Calculated properties

NaCaVO4 (Cmcm) | r2SCAN | average phonon frequency of the Na atoms 171 1/cm | average phonon frequency of the Ca atoms 218 1/cm | average phonon frequency of the V atoms 423 1/cm | average phonon frequency of the O atoms 419 1/cm
monoclinic ZnWO4 | r2SCAN | average phonon frequency of the Zn atoms 165 1/cm | average phonon frequency of the W atoms 196 1/cm | average phonon frequency of the O atoms 477 1/cm
chlorothionite (K2Cu(SO4)Cl2) | r2SCAN | average phonon frequency of the K atoms 121 1/cm | average phonon frequency of the Cu atoms 167 1/cm | average phonon frequency of the S atoms 663 1/cm | average phonon frequency of the Cl atoms 158 1/cm | average phonon frequency of the O atoms 491 1/cm
cubic Mg(NO3)2 (Pa-3) | r2SCAN | average phonon frequency of the Mg atoms 295 1/cm | average phonon frequency of the N atoms 964 1/cm | average phonon frequency of the O atoms 499 1/cm
La3Ga5ZrO14 (P321) | r2SCAN | average phonon frequency of the La atoms 125 1/cm | average phonon frequency of the Ga atoms 249 1/cm | average phonon frequency of the Zr atoms 230 1/cm | average phonon frequency of the O atoms 430 1/cm
triclinic Au2SnF8 (P-1) | r2SCAN+rVV10 | average phonon frequency of the Au atoms 135 1/cm | average phonon frequency of the Sn atoms 208 1/cm | average phonon frequency of the F atoms 314 1/cm
monoclinic EuTiO3Cl (C2/m) | r2SCAN | average phonon frequency of the Eu atoms 126 1/cm | average phonon frequency of the Ti atoms 297 1/cm | average phonon frequency of the O atoms 422 1/cm | average phonon frequency of the Cl atoms 163 1/cm
monoclinic BaMoO3(SeO3) (P21/c) | r2SCAN | average phonon frequency of the Ba atoms 83 1/cm | average phonon frequency of the Mo atoms 277 1/cm | average phonon frequency of the Se atoms 259 1/cm | average phonon frequency of the O atoms 432 1/cm